Calculated properties

r2SCAN+rVV10 gives a parallel bilayer of GaSe-type AlS on HfS2 sliding from AbC AbbA to AbC BccB stacking (stacking listed bottom to top, anions in uppercase, layers strained to a common in-plane lattice constant) (remark: not checked against measurements) an energy barrier to sliding out of AbC AbbA stacking of 16.98 meV per unit cell, a sliding barrier normalized by interface area, starting from AbC AbbA stacking of 1.521 meV Å⁻², a per-cell sliding energy barrier out of AbC BccB stacking of 7.67 meV per unit cell and a peak interlayer shear stress (out of AbC AbbA stacking) of 337 MPa. rev-vdW-DF2 gives the reaction Ta(CH3O)4(NH)* → Ta(CH3O)4* + NH* on N-terminated ε-TaN(10-11) a d_TS(Ta-N), breaking bond of 2.64 Å, an absolute value of the transition-state imaginary frequency, frozen slab of 264 cm-1, a q_ads(TS), net Bader charge of -1.06 e and an E_ZPE(TS) − E_ZPE(IS) of -0.05 eV. r2SCAN+rVV10//rev-vdW-DF2 gives SiH3Cl adsorbed on Si-terminated Mo3Si(110) precovered with 7.4 Br per nm² (lateral cell area: 1.35 nm²) (remark: a rough estimate, and no saddle) an E_barrier for adlayer penetration, from the gas phase of 0.56 eV. PBE0-D3(BJ)//ωB97X-D3(BJ) gives the gas-phase dissociative electron attachment e⁻ + AsH2(hmds) → AsH(hmds)⁻ + H (hmds: bis(trimethylsilyl)amido) (remark: not checked against measurements) a thermodynamic threshold energy at 0 K of 1.51 eV. LC-ωPBE-D3(BJ)/SMD//B3LYP-D4 gives Si-O scission in Si(CF3)(OH)2-OSiH3 by H3O⁺-mediated hydrolysis in water, modelling a low-k film or a silane-derived monolayer (associative attack at 1 molar etchant, with 3 more water molecules included explicitly) (remark: this method missed its lab check; probably too high, as the hydronium must stay beside the bond) a reactant-complex free energy at 25 °C, referenced to the free reactants of 36.7 kJ/mol, a first transition-state free energy referenced to the reactants at infinite separation (silicon–oxygen bond formation, 25 °C) of 61.2 kJ/mol, a ΔG of the first intermediate (adduct) vs. separated reactants at 25 °C of 55.3 kJ/mol, a G(TS2) − G(separated reactants) for H transfer at 25 °C of 75.7 kJ/mol, a Gibbs free energy of the second intermediate (adduct) relative to the separated reactants at 25 °C of 78.8 kJ/mol and a ΔG‡ for Si-O cleavage with H transfer via TS3 measured from the separated reactants at 25 °C of 87.1 kJ/mol. HSE06 (relaxed in HSE06) predicts that interstitial O in amorphous In-Ga-O with an In/Ga atomic ratio of 1/1 (at a site where it rests at charge 0 as a peroxide ion, with O bonded to In at 2.17 Å, In at 2.19 Å, and O bonded to Ga at 1.96 Å, Ga at 2.20 Å, In at 2.29 Å, Fermi level at the conduction band minimum, against ½O2) (remark: a learned potential made the glass; not checked against measurements, and a related check on crystals missed; one site in one model; includes a lasting rearrangement of the glass) has a defect formation energy, q = -1 of 0.59 eV and a defect formation energy, q = -2 of -0.95 eV. DD-r2SCAN gives the Si_Hf–Ti_Hf complex in monoclinic HfO2 (lowest-energy configuration for each charge state) (remark: the supercell may bias an open shell's anisotropy; not checked against measurements) a lowest of the three principal elastic dipole components, charge -1, Fermi level pinned to the VBM (positive = lattice dilation) of -9.9 eV, a middle eigenvalue of the elastic dipole tensor, charge state -1, E_F at the valence band maximum (positive for lattice expansion) of -1.3 eV and a largest principal value of the elastic dipole tensor in charge state -1 with the Fermi level at the VBM (positive for lattice expansion) of 6.4 eV. r2SCAN ΔSCF on r2SCAN+rVV10 geometries predicts that a C atom (in a molecule with no bond to the surface; bonded to 3 H and Hf) of intact adsorbed Hf(MeCp)2Me(OMe) on amorphous SiO2 with 4.1 Si-CH3 groups/nm² (coverage = 0.69/nm2) (remark: not checked against measurements; one small patch, and a learned potential made the glass) has an initial-state part of the C 1s shift (relative to C bonded to 3 H and Hf in gaseous Hf(MeCp)2Me(OMe)) of -0.16 eV and a final-state (screening) part of the C 1s shift (relative to C bonded to 3 H and Hf in gaseous Hf(MeCp)2Me(OMe)) of -0.59 eV. harmonic transition-state theory on optB88-vdW//rev-vdW-DF2 predicts that N2H4* + Cl* → NH2NH* + HCl* on Rh(211) predosed to 5.6 Cl per nm² (lateral cell area: 1.07 nm²) (remark: the same calculation in rev-vdW-DF2 missed its lab check on clean surfaces' barriers) has a log10 of the forward rate coefficient in s⁻¹ per surface site at 200 °C, for unit coverages of the reactants of -1.6, a log10 of the forward rate coefficient in s⁻¹ per surface site at 300 °C, for unit coverages of the reactants of 1.1, a log10 of the forward rate coefficient in s⁻¹ per surface site at 400 °C, for unit coverages of the reactants of 3.0 and a log₁₀(k_−1/s⁻¹), reverse step, per site with θ = 1 for each reacting adsorbate, T = 300 °C of 6.3. r²SCAN gives an O atom (bonded to 4 Zn; 3.69 Å from the defect) at interstitial H (charge +1; as a hydroxyl; nearest metals Ga at 2.5 Å, Zn at 2.6 Å, Zn at 2.9 Å, Zn at 2.9 Å and Zn at 3.0 Å) in amorphous Ga-Zn oxide (Ga:Zn = 1:5) (remark: not checked against measurements; a learned potential made the glass; without the cell's charged background, about 0.2 eV higher per unit of positive charge; with the core hole its sign may differ) an O 1s XPS binding energy shift (initial-state approximation) referenced to the mean of all O sites in the defect-free film of 0.26 eV and an O 1s binding energy shift in the initial-state approximation, relative to the same atom without the defect of 0.07 eV. r²SCAN predicts that Ru solute atom in the [001]-tilt Σ5 (210) symmetric grain boundary of bcc W (solute on the W site 0.3 Å away from the interface plane, boundary area of 0.90 nm² per solute atom) (remark: this method missed its lab check) has an E_seg vs. substitutional solute in bulk W (E_seg < 0: segregation favored) of -1.47 eV. r2SCAN on r2SCAN+rVV10 geometries predicts that a C atom (in C8H24N4Ta; bonded to 3 H and N; one of 8 alike) of the adsorbed product of the step Ta(NMe2)5 → Ta(NMe2)4* + NMe2* on Ir(111) (clean surface) (coverage = 0.98/nm2) (remark: the product may have lower forms) has a Bader effective charge of carbon in the ground state of 0.30 e, a Q_Bader of C (final state, incl. core-hole charge) of -0.80 e, a number of electrons gained by the adsorbate on core-hole formation from Bader analysis, which overestimates the charge transfer of 0.61 and an initial-state C 1s CLS range over like atoms (max − min) of 0.50 eV. optB88-vdW//rev-vdW-DF2 gives chlorine transfer from adsorbed Al(N(CH3)2)Cl to the Al/Ru-terminated RuAl(110) surface leaving adsorbed Al(N(CH3)2) (remark: this method puts whole depositions too far uphill) a reaction energy relative to isolated adsorbed species, without coadsorbate interactions of 0.31 eV. r2SCAN-D4//ωB97X-D3(BJ) gives the reactant complex of the gas-phase addition Nb((CH3)3CN)(N(CH3)2)3 + SiH2Cl2 → Nb(SiH2ClNC(CH3)3)(N(CH3)2)3Cl (spin multiplicity 1) (remark: not checked against measurements) an enthalpy minus the summed enthalpies of the isolated reactants, all at 298 K of -42.9 kJ/mol. HSE06 on r2SCAN geometries predicts that an O atom (bonded to 3 In and 1 Ga; 3.91 Å from the defect) at interstitial H (charge -1; as H on metal; nearest metals In at 1.7 Å, In at 2.0 Å, In at 3.0 Å, In at 3.3 Å and In at 3.4 Å) in non-crystalline In-Ga oxide of metal composition In:Ga = 3:1 (remark: such values missed their lab check; a learned potential made the glass; usually not the lowest form at this charge) has a ¹⁷O NMR quadrupolar coupling parameter C_Q of -2.51 MHz. rev-vdW-DF2 gives an adsorbed antimony cluster of 4 atoms on single-layer MoSe2 (lowest-energy isomer identified, without surface reaction) (remark: the same calculation in r2SCAN+rVV10 missed its lab check) an energy per atom to break the cluster up completely into isolated adatoms on the surface of 2.24 eV, a detachment energy of one atom to an isolated adatom of 3.57 eV, a cluster binding energy per atom with respect to atoms in vacuum (> 0 if bound) of 2.57 eV and an energy to split into supported clusters of 2 and 2 atoms of 2.89 eV.